compound  symmetry  case  method  remark  result
CoSi2  Fm-3m  antimony substitutional on cobalt  DFT (PBEsol)  not checked against measurements  formation energy relative to that of Sb's most stable site (extreme Co-rich limit, where a native defect costs no energy) 1.72 eV; formation energy relative to that of Sb's most stable site (extreme Si-rich limit, where a native defect costs no energy) 0.44 eV; formation energy relative to that of Sb's most stable site (chemical potentials midway between their two extremes) 1.08 eV
CuAl2  I4/mcm  antimony substitutional on copper  DFT (PBEsol)  not checked against measurements  formation energy relative to that of Sb's most stable site (extreme Cu-rich limit, where a native defect costs no energy) 2.06 eV; formation energy relative to that of Sb's most stable site (extreme Al-rich limit, where a native defect costs no energy) 0.73 eV; formation energy relative to that of Sb's most stable site (chemical potentials midway between their two extremes) 1.40 eV
NiAl  Pm-3m  Sb on Ni's site  RPBE  not checked against measurements; may not be converged with the cell's size  formation energy relative to that of Sb's most stable site (extreme Ni-rich limit, where a native defect costs no energy) 2.78 eV; formation energy relative to that of Sb's most stable site (extreme Al-rich limit, where a native defect costs no energy) 0.97 eV; formation energy relative to that of Sb's most stable site (chemical potentials midway between their two extremes) 1.88 eV
NiSi  Pnma  Sb on Ni's site  DFT (r2SCAN)  not checked against measurements  formation energy relative to that of Sb's most stable site (extreme Ni-rich limit, where a native defect costs no energy) 4.76 eV; formation energy relative to that of Sb's most stable site (extreme Si-rich limit, where a native defect costs no energy) 0.55 eV; formation energy relative to that of Sb's most stable site (chemical potentials midway between their two extremes) 2.65 eV
MoSi2  I4/mmm  Sb on Si's site  DFT (PBEsol)  not checked against measurements  formation energy relative to that of Sb's most stable site (extreme Mo-rich limit, where a native defect costs no energy) 0.00 eV; formation energy relative to that of Sb's most stable site (extreme Si-rich limit, where a native defect costs no energy) 0.16 eV; formation energy relative to that of Sb's most stable site (chemical potentials midway between their two extremes) 0.00 eV